First-principles data

Within PBEsol, Ca2GaIO6 [R3] is found to have a static permittivity of 11. Within optB88-vdW, cubic AuRuHf2 [Fm-3m, #225] is found to have a bulk modulus of 170 GPa.